Crystal & Space group & Case & measured & Theory & Remark & Result \\
\hline
dolomite-type BaB$_{2}$TiO$_{6}$ & - & - & - & r2SCAN & - & formation energy -3.07 eV/atom \\
GeSiN2O & Cc & -3% biaxial strain in the (010) plane & - & LDA & - & mean electron effective mass 0.49 m_e \\
Fe$_{2}$PtNi$_{5}$ & No. 123 & +1% uniaxial strain parallel to [001] & - & PBEsol & - & lattice constant a 3.560 Å; lattice constant c 7.142 Å; density 11.01 g/cm³; mean distance to the nearest neighbour 2.481 Å; shortest distance from Ni to its first shell of neighbours 2.469 Å; longest distance from Ni to its first shell of neighbours 2.574 Å \\
MgSnN$_{2}$ & No. 156 & - & - & LDA & doubtful & elastic constant C44 55.86 GPa; Poisson's ratio (Hill average) 0.280; longitudinal speed of sound in a polycrystal 6.405 km/s; transverse speed of sound in a polycrystal 3.544 km/s; elastic Debye temperature 491.4 K \\
HfTi3Si4 & Pmmm & at 2.5 GPa & - & LDA & - & theoretical band gap 0.00 eV \\
ZrSiO$_{4}$ & No. 88 & cell parameters taken from ZrGeO$_{4}$ & unstrained ZrSiO4 (body-centred tetragonal, I41/amd): band gap 6.5 eV (approximate experimental value) & PBEsol & - & theoretical band gap 3.96 eV \\
HfTa$_{3}$C$_{2}$O$_{2}$ & No. 156 & cell parameters taken from HfTa$_{3}$C$_{2}$N$_{2}$ & - & PBE & - & mean distance to the nearest neighbour 2.246 Å; mean distance from the O site to its 6 nearest neighbours 2.316 Å \\
2H-CuInO2 & P63/mmc & - & - & PBEsol & doubtful & static dielectric constant 8.7 \\
Mg$_{3}$ZnO$_{4}$ & No. 166 & - & - & SevenNet-l3i5 (machine-learned potential) & - & bulk modulus 147 GPa \\
Zn$_{2}$SeTe & No. 160 & -1% uniaxial strain parallel to [0001] & - & RPBE & without LO-TO splitting & highest zone-center phonon frequency 195 cm-1 \\
YGaS3 & R3c & at 0.5 GPa & - & BLYP & - & mean electron effective mass 0.59 m_e \\
W$_{3}$MoS$_{5}$Se$_{3}$ & No. 6 & at p = 8 GPa & - & LDA & - & hole mass (harmonic mean over directions) 0.620 m_e \\
B1 LiCl & - & - & formation enthalpy -408.8 kJ/mol (cubic, 298 K) & PET-OMAD-S (machine-learned potential) & doubtful: it includes the strain energy of another functional's geometry & formation energy -1.87 eV/atom \\
RuCu$_{2}$Al & No. 216 & - & - & PBE & - & elastic constant C11 192.3 GPa; elastic constant C12 154.9 GPa; elastic constant C44 106.1 GPa; Poisson's ratio (Hill average) 0.354 \\
AlBNP & No. 187 & biaxial ε$_{∥}$ = +1.5%, (0001) plane & - & PBE+D3(BJ) & - & lattice constant a 3.208 Å; lattice constant c 6.447 Å; density 2.392 g/cm³; mean distance to the nearest neighbour 1.852 Å; shortest distance from N to its first shell of neighbours 1.852 Å; longest distance from N to its first shell of neighbours 1.852 Å \\
Au2NiSn & F-43m & - & - & PW91 & - & theoretical band gap 0.00 eV \\
Rb2RuF6 & P-3m1 & - & - & SevenNet-0 (machine-learned potential) & - & formation energy -2.32 eV/atom \\
Mn$_{4}$Ir$_{3}$RhSi$_{4}$ & No. 6 & -2.4% uniaxial strain parallel to [010] & - & LAK & - & density of states within about 0.4 eV of the Fermi level 0.283 states/eV per atom; spin polarisation near the Fermi level -6.31 %; largest spin moment on one atom 3.826 μB \\
TaSiCSn & No. 25 & -1% uniaxial strain parallel to [001] & - & r2SCAN & doubtful & mean Fermi velocity 3.137 10⁵ m/s \\
antiperovskite Cr$_{3}$GaN & No. 221 & - & - & MACE-MPA-0 (machine-learned potential) & - & formation energy -0.28 eV/atom \\
Fe$_{3}$Pt$_{2}$Co$_{3}$ & No. 115 & biaxial ε$_{∥}$ = -0.5%, (001) plane & - & PET-OMat-S (machine-learned potential) & - & energy relative to the unstrained cell 0.445 meV/atom; mean in-plane stress, positive in tension -1.151 GPa \\
antiperovskite Mn3GaC & Pm-3m & - & - & r2SCAN & doubtful & longitudinal speed of sound in a polycrystal 6.094 km/s; transverse speed of sound in a polycrystal 3.645 km/s; elastic Debye temperature 517.0 K \\
Ni$_{2}$Cu$_{3}$Al$_{3}$ & No. 12 & - & - & r2SCAN & - & density of states within about 0.2 eV of the Fermi level 0.321 states/eV per atom \\
W3MoSe6Te2 & Pmm2 & +1.8% shear strain between [010] and [001] & - & GW (G0W0 from PBE) & - & theoretical band gap 1.07 eV \\